SCAN run on SnSSe, nanosheet, biaxially strained in plane by +1.2% finished: ΔE vs. the undeformed cell = 3.289 meV/atom, avg. in-plane σ_2D (tension > 0) = 1.102 N/m
MACE-MPA-0 (machine-learned potential) run on monoclinic Ni₂PdPtSi₄ (Pm), (001) biaxial strain, ε = -2% finished: ΔE vs. the undeformed cell = 8.129 meV/atom, mean in-plane stress (negative in compression) = -4.912 GPa
PBEsol run on trigonal Hg₂STe (P3m1), (0001) biaxial strain, ε = +1% finished: ΔE vs. the undeformed cell = 1.183 meV/atom, mean in-plane stress (negative in compression) = 0.753 GPa
SevenNet-l3i5 (machine-learned potential) run on orthorhombic TaTiSi₄ (F222), (001) biaxial strain, ε = -4.5% finished: ΔE vs. the undeformed cell = 54.79 meV/atom, mean in-plane stress (negative in compression) = -14.71 GPa
PBEsol run on hexagonal ZnHgS₂ (P6₃mc), [11-20] axis strained by +2.4%, remaining dimensions unchanged finished: ΔE vs. the undeformed cell = 3.547 meV/atom, uniaxial stress σ (positive in tension) = 2.110 GPa
MACE-MPA-0 (machine-learned potential) run on BiSb₃Se₃Te₃, nanosheet, biaxially strained in plane by +1.2% finished: ΔE vs. the undeformed cell = 1.760 meV/atom, avg. in-plane σ_2D (tension > 0) = 0.728 N/m
PET-OMAD-S (machine-learned potential) run on D022 Ga₃Ta, +2% biaxial (001) strain at constant perpendicular cell length finished: ΔE vs. the undeformed cell = 11.56 meV/atom, mean in-plane stress (negative in compression) = 5.616 GPa
PET-OMat-S (machine-learned potential) run on monoclinic Ti₃NbO₈ (C2/m), (001) biaxial strain, ε = -3% finished: ΔE vs. the undeformed cell = 18.58 meV/atom, mean in-plane stress (negative in compression) = -8.885 GPa
rigid-ion Morse (force field) run on monoclinic GeSi₃O₈ (P2/m), (010) biaxial strain, ε = -1% finished: ΔE vs. the undeformed cell = 2.398 meV/atom, mean in-plane stress (negative in compression) = -4.565 GPa
GFN1-xTB (tight binding) run on trigonal GaInN₂ (P3m1), under uniaxial strain of +3% in the [11-20] direction finished: ΔE vs. the undeformed cell = 4.074 meV/atom, uniaxial stress σ (positive in tension) = 3.026 GPa
CHGNet 0.3.0 (machine-learned potential) run on cubic perovskite lead metastannate, under uniaxial strain of +2% in the [001] direction finished: ΔE vs. the undeformed cell = 2.942 meV/atom, uniaxial stress σ (positive in tension) = 3.298 GPa
MACE-MPA-0 (machine-learned potential) run on trigonal Mg₃CdO₄ (P3m1), +1.8% shear deformation between [0001] and [11-20] finished: ΔE vs. the undeformed cell = 0.430 meV/atom, shear stress component = 0.577 GPa